Computed values

Formula & Symmetry & Theory & Remark & Result \\
\hline
GaS4ScSr & P4/nbm & r2SCAN+D3(BJ)-ATM+SOC & doubtful & hole effective mass (harmonic mean over directions) 1.509 m₀ \\
Al2KRbS4 & Pm & DFT (r2SCAN) & - & hole effective mass (harmonic mean over directions) 3.046 m₀; highest Γ-point phonon frequency of the simulation cell 539.5 cm⁻¹ \\
At6F3LaLu2 & Cm & BEEF-vdW & - & hole effective mass (harmonic mean over directions) 0.503 m₀ \\
Ga7As5Sb2 & I-4m2 & DFT (r2SCAN) & - & hole effective mass (harmonic mean over directions) 0.085 m₀ \\
CuS3SnY & Ama2 & DFT (r2SCAN) & - & hole effective mass (harmonic mean over directions) 0.651 m₀ \\
Mg4Zn2GeO8 & I4/mmm & r2SCAN+D3(BJ)-ATM & doubtful & hole effective mass (harmonic mean over directions) 0.965 m₀ \\
BeMg3Se4 & P-43m & DFT (r2SCAN) & - & hole effective mass (harmonic mean over directions) 0.572 m₀; Hill-averaged shear modulus G_H 23.32 GPa; aggregate Young's modulus Y (VRH) 61.52 GPa; highest Γ-point phonon frequency of the simulation cell 431.6 cm⁻¹; formation energy referenced to the F-43m phases of MgSe and BeSe 46.37 meV per atom; polycrystalline Poisson's ratio ν (Hill average) 0.319 \\
CdIn2PbCl6 & R3 & DFT (r2SCAN) & - & hole effective mass (harmonic mean over directions) 6.339 m₀ \\
CdPb2S4Sn & R3m & DFT (PBEsol) & doubtful: the gap is so narrow that the bands may be inverted & hole effective mass (harmonic mean over directions) 0.257 m₀ \\
Ba2H7Tc & Cm & DFT (PBEsol) & doubtful & hole effective mass (harmonic mean over directions) 4.100 m₀ \\
Cs3Na2P2Rb & P3m1 & DFT (PBEsol) & - & hole effective mass (harmonic mean over directions) 2.162 m₀; Hill-averaged shear modulus G_H 6.64 GPa; aggregate Young's modulus Y (VRH) 16.40 GPa; highest Γ-point phonon frequency of the simulation cell 177.0 cm⁻¹; formation energy referenced to the P63/mmc phases of Rb2NaP and Cs2NaP 3.297 meV per atom; polycrystalline Poisson's ratio ν (Hill average) 0.234 \\
ClI2K3 & P-3m1 & TM & - & hole effective mass (harmonic mean over directions) 1.181 m₀ \\